DFT results

r2SCAN+rVV10 run on single Mo atom adsorbed on the Cu(100) surface at a biaxial tensile strain of 1.5% (remark: not checked against measurements) finished: hopping diffusion barrier in the easiest direction = 0.457 eV, barrier for exchange with a surface atom = 0.774 eV